Simulation summary

Mo4C (space group P2_1/c) by r²SCAN => magnetic moment 0.00 μB/atom
ZrO2 (space group P4/n) by r²SCAN => shear modulus 111 GPa, Young's modulus 284 GPa [experimental value: ZrO2 (monoclinic, P21/c): shear modulus = 97 GPa (polycrystal, extrapolated to zero porosity); ZrO2 (phase not stated): Young's modulus = 190 GPa (298 K)]
Mn3Cu4Si (space group R-3m) by r²SCAN => formation energy -0.03 eV/atom
LiFe(SO4)F (space group P-1) by r2SCANh (remark: the magnetic order is undecided) => magnetic moment 0.00 μB/atom